Calculations on the fluorine atom adsorbed on the Al/Ni termination of NiAl(110) (1.4 F atoms/nm², most stable site) with rev-vdW-DF2 (remark: has an imaginary mode, so a lower structure may lie near) yield an imaginary vibrational frequency of F in the fixed host (lowest of three modes) of 102 cm⁻¹, an imaginary vibrational frequency of F in the fixed host (middle of three modes) of 46 cm⁻¹ and a vibrational frequency of F in the fixed host (highest of three modes) of 554 cm⁻¹. Calculations on one fluorine atom introduced into the amorphous TiSi structure (in one cell, at the highest saddle of the easiest endless path, with nearby atoms Si 1.93, Ti 2.13, Ti 2.37, Ti 2.54 Å away) with r2SCAN meta-GGA (remark: a learned potential made the glass) yield an imaginary vibrational frequency of F in the fixed host (lowest of three modes) of 129 cm⁻¹, a vibrational frequency of F in the fixed host (middle of three modes) of 216 cm⁻¹ and a vibrational frequency of F in the fixed host (highest of three modes) of 281 cm⁻¹.